First-principles data

Calculations on a native silicon interstitial (Si(i)) in orthorhombic Sr2Si in #62 with r²SCAN with HSE06 band edges yield an unpaired-electron count n_unp at a net charge of +2 of 0.00, an unpaired-electron count n_unp at a net charge of +1 of 1, an unpaired-electron count n_unp at a net charge of 0 of 0.00 and an unpaired-electron count n_unp at a net charge of -1 of 1.
With r²SCAN with HSE06 band edges, we obtain for a platinum monovacancy (V(Pt)) in Sr3MgPtO6 in #167 an unpaired-electron count n_unp at a net charge of +2 of 0.00, an unpaired-electron count n_unp at a net charge of 0 of 0.00, an unpaired-electron count n_unp at a net charge of -2 of 0.00, an unpaired-electron count n_unp at a net charge of -3 of 1 and an unpaired-electron count n_unp at a net charge of -4 of 0.00.
With r²SCAN with HSE06 band edges, we obtain for interstitial Si in CuSi2P3 in Cc (remark: further charges may be stable) an unpaired-electron count n_unp at a net charge of +2 of 0.00, an unpaired-electron count n_unp at a net charge of +1 of 1 and an unpaired-electron count n_unp at a net charge of 0 of 0.00.
Calculations on molybdenum on the sulfur site (Mo(S)) in rhombohedral MoS2 (crystallographic site 3a located at 0, 0, 0.25) with r²SCAN+rVV10 with HSE06 band edges yield an unpaired-electron count n_unp at a net charge of +1 of 1, an unpaired-electron count n_unp at a net charge of 0 of 2 and an unpaired-electron count n_unp at a net charge of -1 of 3.